1. ordered Ga₀.₂₅Al₀.₇₅P (space group P-43m), tungsten substituting for gallium (WGa), atomically ordered alloy: G0W0@r2SCAN + r2SCAN relaxation energies (remark: spin-orbit coupling matters here, and is left out; less sure for a partly filled d or f shell; not converged with the cell's size; not checked against measurements) E(0/-1) - E_VBM 2.40 eV
2. wurtzite gallium mononitride, arsenic–phosphorus complex (AsN–PN), ground-state structure at each charge state q: DD-r2SCAN (remark: not checked against measurements) E(+2/+1) - E_VBM 1.12 eV, pressure coefficient of the energy separation from the VBM up to the (+2/+1) level 6 meV/GPa, pressure coefficient of the energy separation from the (+2/+1) level up to the CBM 31 meV/GPa
3. zinc-blende cadmium(II) sulfide (space group F-43m), potassium substituting for cadmium (KCd): HSE (remark: a charge may not be stable; not checked against measurements) E(+2/+1) - E_VBM 0.09 eV, E_CBM - E(+2/+1) 2.02 eV
4. hafnon (hafnium(IV) silicate), argon in an interstitial position (Arᵢ): r2SCAN with HSE06 band edges (remark: the carriers may be the host's own; a lower state may be missing; the host's gap may be too narrow; the carriers probably lie mostly on the host's atoms) E(0/-2) - E_VBM 5.87 eV, E_CBM - E(0/-2) 1.38 eV
5. α-quartz germanium oxide (space group P3₁21), fluorine–yttrium complex (FO–YGe), ground-state structure at each charge state q: DD-r2SCAN (remark: not checked against measurements) E(0/-2) - E_VBM 6.46 eV, pressure coefficient of the energy separation from the VBM up to the (0/-2) level 12 meV/GPa, pressure coefficient of the energy separation from the (0/-2) level up to the CBM 36 meV/GPa
6. O_i in a-InGaZnO₄, at a site where it rests at charge 0 as a peroxide ion, with O bonded to Ga at 1.98 Å, Zn at 2.23 Å, In at 2.25 Å, and O bonded to Ga at 1.97 Å, Zn at 2.43 Å: r²SCAN (remark: a learned potential made the glass; not checked against measurements, and a related check on crystals missed; a single hole may be bound too weakly; one site in one model) E(-1/-2) - E_VBM 0.31 eV
7. 4H-SiC (space group P63mc), Ti on Si's site next to interstitial C, in its lowest form at each charge: DD-r2SCAN (remark: not checked against measurements) E(+2/0) - E_VBM 1.16 eV, pressure coefficient of the energy separation from the VBM up to the (+2/0) level 3 meV/GPa, pressure coefficient of the energy separation from the (+2/0) level up to the CBM 0 meV/GPa
8. t-zirconium oxide, iron in an interstitial position (Feᵢ): G0W0@r2SCAN + r2SCAN relaxation energies (remark: a lower state may be missing; less sure for a partly filled d or f shell; a charge may not be stable; the host's gap may be too narrow; not converged with the cell's size; not checked against measurements) E(-1/-2) - E_VBM 5.45 eV
9. ordered In₀.₇₅Al₀.₂₅As (space group P-43m), gold substituting for aluminum (AuAl), atomically ordered alloy: DD-RSH-CAM (remark: spin-orbit coupling matters here, and is left out; may be too deep; less sure for a partly filled d or f shell) E(-1/-2) - E_VBM 0.81 eV, E_CBM - E(-1/-2) 0.35 eV
10. galena (lead sulphide) (space group Fm-3m), yttrium substituting for lead (YPb): HSE06 + a hydrogenic model with r2SCAN's band mass (remark: spin-orbit coupling matters here, and is left out; this method missed its lab check) E(+1/0) - E_VBM 0.80 eV, E_CBM - E(+1/0) 0.00 eV
11. zinc-blende GaP (space group F-43m), As on Ga's site, net spin 1 μB at charge +1 and 0 μB at charge 0: HISS (remark: this method missed its lab check) E(+1/0) - E_VBM 1.44 eV, E_CBM - E(+1/0) 1.10 eV
12. cubic scandium(III) oxide, nitrogen substituting for oxygen (NO), net spin moment: 2 μB for charge +3, 1 μB for charge +2: HSE (remark: one charge is never the lowest (negative U)) E(+3/+2) - E_VBM 1.16 eV, E_CBM - E(+3/+2) 4.55 eV
13. w-aluminium nitride, gallium–vacancy complex (GaAl–VAl), net spin moment: 2 μB for charge -1, 1 μB for charge -2: HISS (remark: this method missed its lab check) E(-1/-2) - E_VBM 2.87 eV, E_CBM - E(-1/-2) 3.75 eV
14. Pt adsorbed on free-standing single-layer GaS: HSE (remark: such values missed their lab check) E(0/-1) - E_VBM 2.72 eV, E_CBM - E(0/-1) 0.52 eV, (0/-1) charge transition level relative to the vacuum level -4.05 eV
15. an extra Ir atom in amorphous SiO2 of ordinary density, built by bond switching, mean over cells' lowest sites: r2SCAN+rVV10 on r2SCAN geometries (remark: not checked against measurements; the glass is a bond-switching model) E(+2/+1) - E_VBM 1.20 eV, E(+1/0) - E_VBM 2.36 eV, E(0/-1) - E_VBM 4.24 eV
16. ordered Hf₀.₅Zr₀.₅O₂ (space group P2₁), tantalum substituting for hafnium (TaHf), atomically ordered alloy: DD-RSH-CAM (remark: spin-orbit coupling matters here, and is left out; less sure for a partly filled d or f shell; an unsure finite-size correction; the carriers may be the host's own; a charge may not be stable; this method missed its lab check) E(-4/-5) - E_VBM 6.17 eV, E_CBM - E(-4/-5) 0.55 eV
17. BN (space group F-43m), K on B's site: r2SCAN with HSE06 band edges (remark: not converged with the cell's size; may be too deep; a charge may not be stable; the host's gap may be too narrow) E(+1/0) - E_VBM 1.91 eV, E_CBM - E(+1/0) 3.88 eV
18. luzonite Ga₀.₇₅Al₀.₂₅As, platinum in an interstitial position (Ptᵢ), atomically ordered alloy: DD-RSH-CAM (remark: a lower state may be missing; spin-orbit coupling matters here, and is left out; less sure for a partly filled d or f shell; this method missed its lab check) E(+1/0) - E_VBM 0.24 eV, E_CBM - E(+1/0) 1.65 eV
19. ordered Ga₀.₅Al₀.₅Sb (space group P-4m2), chromium substituting for aluminum (CrAl), atomically ordered alloy: r2SCAN+rVV10 with HSE06 band edges (remark: spin-orbit coupling matters here, and is left out; less sure for a partly filled d or f shell; a charge may not be stable; this method missed its lab check) E(-1/-2) - E_VBM 1.09 eV, E_CBM - E(-1/-2) 0.01 eV
20. Cl at an outer S lattice site in unsupported single-layer TiS₃: r2SCAN+rVV10 with spin–orbit coupling (remark: such values missed their lab check) E(+1/0) - E_VBM 0.17 eV, E_CBM - E(+1/0) 0.35 eV, (+1/0) charge transition level relative to the vacuum level -5.41 eV
21. Bi_i in a-SiN:H ([H] = 20 at.%), most stable site in each amorphous cell, cell-averaged: PBEsol on r2SCAN geometries (remark: not checked against measurements; the glass is a bond-switching model; the guest binds to a flaw of the glass in some cells; this method may prefer other sites) E(0/-1) - E_VBM 1.80 eV
22. ferroelectric lithium metatantalate (space group R3c), platinum substituting for tantalum (PtTa): DD-RSH-CAM (remark: spin-orbit coupling matters here, and is left out; less sure for a partly filled d or f shell; the carriers may be the host's own; a charge may not be stable) E(+3/+2) - E_VBM 1.60 eV, E_CBM - E(+3/+2) 4.94 eV
23. β-gallia, zirconium–vacancy complex (ZrGa–VGa), Ga sites with 4 O ligands, mean bond length 1.84 Å, and 4 O ligands, mean bond length 1.84 Å, net spin moment 2 μB when the charge is 0 and 1 μB when it is -1: DD-r2SCAN (remark: it has rearranged away from the named sites; one charge is never the lowest (negative U)) E(0/-1) - E_VBM 2.74 eV, E_CBM - E(0/-1) 2.80 eV
24. alpha-Al2O3 (space group R-3c), Hf on Al's site next to interstitial H, net spin 0 μB at charge +2 and 1 μB at charge +1, in a metastable form at charge +2: DD-r2SCAN (remark: one charge is never the lowest (negative U); the pair isn't bound at some charges) E(+2/+1) - E_VBM 6.11 eV, E_CBM - E(+2/+1) 4.04 eV